Computed values

## FeSeS in Pmn2_1, no. 31, +1.5% shear strain between [010] and [001]
vdW-DF-C09 results
calculated band gap: 0.47 eV

## CaAgTeCl in R-3m
HSEsol results
calculated band gap: 2.49 eV

## NiAu2In4 in R-3m, no. 166
WC results
calculated band gap: 0.00 eV

## ZrAuIn in Cmcm
optB88-vdW results
calculated band gap: 0.00 eV

## Lu3ScC2F4 in Cm
LC-ωPBE results
calculated band gap: 6.52 eV

## BaGaPO in P3m1, no. 156
DFT-HSE06 results
calculated band gap: 2.43 eV

## Al3PAs2 in Imm2, no. 44
DFT-HSE06 results
calculated band gap: 2.12 eV

## Hf4AsSnN2 in P-6m2, no. 187, on the lattice of Hf4AuSnN2
DFT-r2SCAN results
calculated band gap: 0.00 eV

## YTi3B8 in P6/mmm
DFT-PBEsol results
calculated band gap: 0.00 eV

## MnFeS2 in P-4m2
DFT-HSE06 results
calculated band gap: 0.00 eV

## Ca3N2 in P63/mmc
DFT-HSE06 results
calculated band gap: 1.58 eV
experimental value: Ca3N2 (α, anti-bixbyite, Ia-3): band gap = 1.55 eV

## Ge2Si in P3m1, -1.5% biaxial strain in the (0001) plane
DFT-r2SCAN results
calculated band gap: 0.60 eV

## MnPdNi2 in P4/mmm, no. 123
HISS results
calculated band gap: 0.00 eV

## ZrRu3Si2 in P6/mmm, no. 191
HISS results
calculated band gap: 0.00 eV

## PtSeTe in P-3m1, no. 164, -2.25% uniaxial strain along [1-100], other dimensions held
HSE06+D3(BJ) results
calculated band gap: 0.00 eV

## NbPtAl2 in P4/mmm, no. 123, -0.75% uniaxial strain along [001]
MN15-L results
calculated band gap: 0.00 eV